DFT results

r²SCAN predicts that Sc3GaO6 in Cmc21 (at 12 GPa) has a lowest optical phonon at the zone centre (negative if imaginary) of 108.4 cm⁻¹, a mean electronic relative permittivity of 4.396 and a long-wavelength refractive index (mean over directions) of 2.097.

PBEsol predicts that Ba2N2Br in C2/c (-2.4% [100] uniaxial strain) has a lowest optical phonon at the zone centre (negative if imaginary) of 64.43 cm⁻¹.

Tersoff (force field) gives 15R-silicon carbide (+1.6% (11-20) biaxial strain) a lowest optical phonon at the zone centre (negative if imaginary) of 192.0 cm⁻¹.

PET-OMat-S (machine-learned potential) predicts that TaPt in P4/nmm (+3% (100) biaxial strain) has a lowest optical phonon at the zone centre (negative if imaginary) of 93.75 cm⁻¹.

PET-OMat-S (machine-learned potential) predicts that La2ScAu in P4mm has a lowest optical phonon at the zone centre (negative if imaginary) of 53.06 cm⁻¹.

PET-OMAD-S+D3(BJ) (machine-learned potential) gives ScAs3Te6 in R3m a lowest optical phonon at the zone centre (negative if imaginary) of 30.52 cm⁻¹.

rVV10 predicts that TiPt2Se6 in P-3m1 (at 8 GPa) has a lowest optical phonon at the zone centre (negative if imaginary) of 43.29 cm⁻¹.

MACE-MPA-0 (machine-learned potential) gives InZrTe in P4/nmm (remark: doubtful: it relaxed to a cell whose proportions differ from the given one's by over 8%) a lowest optical phonon at the zone centre (negative if imaginary) of 56.06 cm⁻¹.